DFT results

The (014) surface of GaGeSi3As in P212121 was studied in r²SCAN, where its E_surf equals 1.10 J/m^2.